InGaTeO₆ [P4₂nm] by r2SCAN+rVV10 -> calculated band gap 1.6 eV
film of Tb on AlAs (110) by r2SCAN -> interfacial energy γ -1.59 J m⁻²
Ag₂SiS₃ (101̄) (P2₁/c)/HfSiO₄ (100) (I4₁/amd) heterojunction by r2SCAN+rVV10 with HSE06 band edges -> valence band offset E_v(Ag₂SiS₃) − E_v(HfSiO₄) 3.65 eV, conduction band offset E_c(Ag₂SiS₃) − E_c(HfSiO₄) -1.13 eV
Bi₂OS₂ (001) (P4/nmm) with a CaZrO₃ (010) (Pnma) overlayer by r2SCAN+rVV10 -> work of separation (WoS) 1.15 J m⁻², shortest interatomic distance across the interface 2.78 Å, dipole-induced potential shift at the interface -0.435 eV
LaBO₃ (011) (Pnma) with a Li₃PO₄ (100) (Pnma) overlayer by r2SCAN+rVV10 -> work of separation (WoS) 1.27 J m⁻², shortest interatomic distance across the interface 1.90 Å, dipole-induced potential shift at the interface 1.04 eV
P63/mmc Ti2AlC(0001) on P63mc GaN(10-10) by r2SCAN+rVV10 with HSE06 band edges (remark: this method failed a lab check: a barrier's change between two metals on one substrate) -> n-type Schottky barrier 0.775 eV, p-type Schottky barrier 2.42 eV
GaAs (111)B (F4̄3m)/TlInSe₂ (100) (I4/mcm) heterojunction by r2SCAN+rVV10 with HSE06 band edges -> valence band offset E_v(GaAs) − E_v(TlInSe₂) -0.188 eV, conduction band offset E_c(GaAs) − E_c(TlInSe₂) 0.169 eV
SnO₂ (110) (P4₂/mnm) with a CdF₂ (110) (Fm3̄m) overlayer, fit 3 by r2SCAN+rVV10 -> work of separation (WoS) 1.46 J m⁻², shortest interatomic distance across the interface 2.03 Å, dipole-induced potential shift at the interface -2.52 eV
Ta3N [C2/m], partner: MgO(001), face: (1 0 0) by r2SCAN+rVV10 -> work of adhesion to the MgO(001) surface from r2SCAN with the rVV10 van der Waals correction 2.05 J m⁻², adhesion-to-cohesion ratio for contact with MgO(001) at the r²SCAN-rVV10 level 0.28
SrSnO₃ (010) (Pnma) with a LaZn (100) (Pm3̄m) overlayer by r2SCAN+rVV10 -> shortest interatomic distance across the interface 2.07 Å, dipole-induced potential shift at the interface 0.593 eV
Fm-3m Cu(100) on R-3 CaSnF6(01-12), fit 3 by r2SCAN+rVV10 with HSE06 band edges (remark: this method failed a lab check: a barrier's change between two metals on one substrate) -> n-type Schottky barrier 1.07 eV, p-type Schottky barrier 6.90 eV
CaS (100) (Fm3̄m) with a Hf₂Si (001) (I4/mcm) overlayer by r2SCAN+rVV10 -> shortest interatomic distance across the interface 2.80 Å, dipole-induced potential shift at the interface 2.42 eV
ScZrTiOs₃ [I4/mmm] by r2SCAN+rVV10 -> work of adhesion to the MgO(001) surface from r2SCAN with the rVV10 van der Waals correction 2.78 J m⁻²
ZnPdF₆ (011̄2) (R3̄) with an Al (111) (Fm3̄m) overlayer by r2SCAN+rVV10 (remark: this method failed a lab check: work of separation) -> work of separation (WoS) 4.83 J m⁻²
AlF₃ (101̄4) (R3̄c) with a Fe (110) (Im3̄m) overlayer by r2SCAN+rVV10 (remark: this method failed a lab check: work of separation) -> work of separation (WoS) 0.709 J m⁻²
BeO (112̄0) (P6₃mc) with a NiS (101̄1) (R3m) overlayer by r2SCAN+rVV10 (remark: this method failed a lab check: work of separation) -> work of separation (WoS) 0.323 J m⁻²
MgF₂ (100) (P4₂/mnm)/LuPO₄ (110) (I4₁/amd) heterojunction, fit 2 by r2SCAN+rVV10 with HSE06 band edges -> valence band offset E_v(MgF₂) − E_v(LuPO₄) -2.44 eV, conduction band offset E_c(MgF₂) − E_c(LuPO₄) -1.10 eV
InSb (110) (F4̄3m) with a MgO (100) (Fm3̄m) overlayer, fit 2 by r2SCAN+rVV10 -> work of separation (WoS) 0.256 J m⁻², shortest interatomic distance across the interface 3.28 Å, dipole-induced potential shift at the interface -0.342 eV
Sn (110) (I4₁/amd) on a C (110) (Fd3̄m) substrate, fit 3 by r2SCAN+rVV10 with HSE06 band edges (remark: this method failed a lab check: a barrier's change between two metals on one substrate) -> n-type Schottky barrier 4.19 eV, p-type Schottky barrier 1.12 eV
Fm-3m Au(111) on F-43m ZnTe(111)A, fit 4 by r2SCAN+rVV10 with HSE06 band edges (remark: this method failed a lab check: a barrier's change between two metals on one substrate) -> n-type Schottky barrier 1.43 eV, p-type Schottky barrier 0.599 eV; vs measured: Au on ZnTe: Schottky barrier for holes = 0.65 eV
NbPt deposited on amorphous HfSiO₄ by r2SCAN (remark: a learned potential made the glass) -> vacuum work function of the electrode cleaved from the insulator 4.08 eV, unrelaxed work of separation 1.70 J m⁻²
GaF₃ (101̄4) (R3̄c)/KZnF₃ (110) (Pm3̄m) heterojunction by r2SCAN+rVV10 with HSE06 band edges -> valence band offset E_v(GaF₃) − E_v(KZnF₃) -2.19 eV, conduction band offset E_c(GaF₃) − E_c(KZnF₃) -0.804 eV
AlN (112̄0) (P6₃mc) with a HfC (100) (Fm3̄m) overlayer by r2SCAN+rVV10 (remark: this method failed a lab check: work of separation) -> work of separation (WoS) 1.28 J m⁻²
MoS2 on ZrSeS by r2SCAN+rVV10 -> adhesion energy 15.6 meV Å⁻², vertical distance between the layers 3.34 Å, interface dipole (ID) 0.000191 eV